Crystal & Case & Method & Remark & (+1/-1) transition level below the conduction band [eV] \\
\hline
F on O's site in amorphous In-Ga-Zn oxide (In:Ga:Zn = 2:1:3) & at an O site originally bonded to Zn at 1.85 Å, Zn at 2.10 Å, In at 2.15 Å & DD-PBE0 & a learned potential made the glass; not checked against measurements; one site in one model; includes a lasting rearrangement of the glass & -0.89 \\